Computed values

Ag2CuSn (space group P4/mmm)
functional: PET-OMat-S (machine-learned potential)
frequency of the lowest Γ-point optical mode (negative values denote imaginary frequencies): 55.79 cm^-1

tetragonal GaPt$_2$CaSi (space group No. 129)
functional: SOGGA
frequency of the lowest Γ-point optical mode (negative values denote imaginary frequencies): 55.84 cm^-1

rhombohedral AlLiS$_2$ (space group No. 166)
functional: PBEsol+U
frequency of the lowest Γ-point optical mode (negative values denote imaginary frequencies): -155.2 cm^-1

orthorhombic Ru$_4$Ti$_3$Ge$_4$ (space group No. 71)
functional: PET-OMAD-S (machine-learned potential)
frequency of the lowest Γ-point optical mode (negative values denote imaginary frequencies): 82.87 cm^-1

tetragonal Cu$_2$Ag$_2$Co (space group No. 139)
functional: EAM (force field)
frequency of the lowest Γ-point optical mode (negative values denote imaginary frequencies): 81.72 cm^-1

monoclinic C$_2$H$_9$N$_{11}$O$_8$ (space group No. 15)
functional: r2SCAN+D3(BJ)
frequency of the lowest Γ-point optical mode (negative values denote imaginary frequencies): 31.98 cm^-1

tetragonal ordered LiAl$_{0.5}$Ga$_{0.5}$Se$_2$ (space group No. 82)
functional: GGA-PBEsol
frequency of the lowest Γ-point optical mode (negative values denote imaginary frequencies): 69.26 cm^-1
onset of the high-absorption region (α ≥ 10/μm): 3.092 eV
589 nm reflectivity: 21.44 %
optical constant n at 589 nm: 2.725
extinction coefficient at 589 nm: 0.000
optical constant n at 193 nm: 2.129

rhombohedral Zn$_4$BeSe$_2$Te$_3$ (space group No. 160)
functional: SevenNet-0 (machine-learned potential)
frequency of the lowest Γ-point optical mode (negative values denote imaginary frequencies): 24.29 cm^-1

triclinic CsB$_3$S$_5$ (space group No. 1)
functional: PET-OMat-S (machine-learned potential)
frequency of the lowest Γ-point optical mode (negative values denote imaginary frequencies): 48.81 cm^-1

rhombohedral AlCoLa$_2$O$_6$ (space group No. 148)
functional: GGA-PBEsol
frequency of the lowest Γ-point optical mode (negative values denote imaginary frequencies): 55.05 cm^-1

4H-GeC (space group P63mc), -4.5% uniaxial strain along [0001], other dimensions held
functional: r2SCAN meta-GGA
frequency of the lowest Γ-point optical mode (negative values denote imaginary frequencies): 122.5 cm^-1
mean high-frequency relative permittivity: 7.360
static refractive index n(0) averaged over directions: 2.713
n$_e$ − n$_o$: -0.059

triclinic C$_4$H$_6$Cl$_{10}$Si$_4$ (space group No. 2)
functional: r2SCAN+D3(BJ)
frequency of the lowest Γ-point optical mode (negative values denote imaginary frequencies): 35.60 cm^-1